Computed values

β-Ga₂O₃ (space group C2/m, no. 12), Zr_Ga-N_O associate, charge 0, on the O site with 4 Ga at 1.87 to 2.07 Å and the Ga site with 6 O at 1.94 to 2.07 Å, atom: Ga with 5 O at 1.93 to 2.25 Å and 1 N at 1.95 Å, 2.0 Å from the defect by DFT (r2SCAN) => Bader charge of Ga (ground state) 1.94 e, change in the Bader charge of Ga (from the perfect crystal) -0.06 e
[AsO₂(HPO₄)(OH)]²⁻ dianion in the aqueous phase, tetrahedral, singlet, ligand bound by 1 phosphoryl O, protonated at phosphoryl O; ligand, in any protonation state: phosphate by ωB97M-V/SMD//B3LYP-D4 with no outer waters => HOMO energy -10.158 eV, LUMO energy (may be a diffuse state) 0.790 eV, continuum solvation energy -803.2 kJ/mol, dipole moment (about the center of mass) 4.12 D
H-terminated 4H-SiC(0001̄) (one H per surface C atom), etch step (*Si)3CH + HF(g) + HF(g) → (*Si)3CF + HF(g) + H2(g) (HF replacing H, with a second HF as the proton's relay), 0.98 nm² slab model by HSE06-D3(BJ)//r2SCAN+rVV10 (remark: not checked against measurements; on the hexagonally stacked one of this polytype's two terraces) => co-adsorption energy of both molecules before reaction (negative if bound) -0.52 eV, reaction energy (from the separated reactants to the separated products) 1.56 eV
a Si dangling bond (backed by three Si) near the interface of SiO2 on Si0.75Ge0.25(001) strained to Si, 0.8 Å into the Si0.75Ge0.25 from interface 2, total charge 0, reaction: Si-F → bare Si + F in a nearby bond by HISS + transition-state theory with a kT/h prefactor (remark: one path at one site in one model; the bonds that change differ from those named; not checked against measurements) => log10 of the forward rate per second (at 125 °C) -22.5, log10 of the forward rate per second (at 400 °C) -7.8
Cu(110) (clean surface), ordered monolayer of the amine C18H39N (R-NH2 → RNH2*, R = octadecyl), surface density 5.58 molecules per nm², 1 in each cell by BEEF-vdW on rev-vdW-DF2 geometries (remark: this kind of calculation missed its lab check; such changes were mostly too negative; a thicker slab binds a little more weakly) => change in work function on coating -2.66 eV
diffusion of the interstitial H along the (101)[010] symmetric tilt grain boundary in θ-CuAl2 by DFT (PBEsol) (remark: not checked against measurements; a lower structure of the clean boundary exists) => segregation energy from the same defect in bulk CuAl2 (negative if bound) -0.08 eV
dimerized Si₀.₅Ge₀.₅(100) with OH at the Si end and H at the Ge end of each dimer, on alternating sides of the row, etch step (*Ge)2(*GeH)Si(OH) + HF(g) → (*Ge)2SiF(OH) + *GeH2 (HF breaking the Si-Ge dimer bond), attack on the 2.46 Å bond of the Si with pre-reaction bonds to O (1.66 Å) and Ge (2.39, 2.39, 2.46 Å), in a cell of 1.22 nm² by rev-vdW-DF2//r2SCAN+rVV10 (remark: not checked against measurements; one random arrangement of the alloy) => adsorption energy before reaction (negative if bound) -0.63 eV, reaction energy (from the separated reactants to the product) -1.28 eV
Ir(111) surface with a 1/4 ML (2×2) oxygen overlayer in fcc hollow sites, surface Ir atom (bonded to 9 Ir, and to S of the adsorbate; 1.1 Å below the adsorbate-free surface's top heavy atom) beside reacted SOCl2 (split into ClOS (on Ir and O) and Cl (on Ir)), surface concentration Γ = 0.98 nm⁻² by r2SCAN on r2SCAN+rVV10 geometries (remark: other products may be lower) => Bader charge of Ir (ground state) -0.01 e, Bader charge of Ir (with the core hole, counting its charge) -0.17 e